According to DFT-r2SCAN, BaPdO3 [C2/m] has an E_f of -1.65 eV per atom. At the SOGGA11 level, K2NaAuO [P4/mmm] shows an E_f of -0.36 eV per atom. According to AM05, Ti2NbSn [Ama2] (remark: doubtful: it includes the strain energy of another functional's geometry) has an E_f of -0.31 eV per atom. According to r²SCAN+D3(BJ), YZrInGa [F-43m] has an E_f of -0.42 eV per atom.